C₁₈H₁₂BrNO₃ in #1 | r²SCAN+rVV10 | N 2p orbital occupancy per atom: 1.9 | nitrogen 2p band centre (filled states only, valence band top at zero): -8.45 eV | Br 4p orbital occupancy per atom: 5.0 | bromine 4p band centre (filled states only, valence band top at zero): -2.81 eV
SnGa₆Zn₂ in #123 | r2SCAN | Zn 3d orbital occupancy per atom: 9.9 | occupied Zn 3d band centre relative to E_F: -7.79 eV | Ga 4s orbital occupancy per atom: 1.2 | occupied Ga 4s band centre relative to E_F: -5.49 eV | Ga 4p orbital occupancy per atom: 2.0 | occupied Ga 4p band centre relative to E_F: -4.33 eV